Computed values

## K6OI2 [Fm-3m]
r2SCAN+rVV10 results
net spin moment: 0.00 μB per atom

## TiHfO4 [P2/c]
DFT-HSE06 results
net spin moment: 0.00 μB per atom

## HfIr2Ge [P6_3/mmc]
DFT-PBE results
net spin moment: 0.00 μB per atom

## NaCl [Cmcm]
DFT-r2SCAN results
net spin moment: 0.00 μB per atom

## SnLi [P2/m]
DFT-r2SCAN results
net spin moment: 0.00 μB per atom

## ZrNI [Amm2]
r2SCAN+rVV10 results
net spin moment: 0.00 μB per atom

## MnCoMgO4 [Imma]
r2SCAN+U results
net spin moment: 0.00 μB per atom

## InCuCs2Br6 [I4/mmm]
HSEsol results
net spin moment: 0.00 μB per atom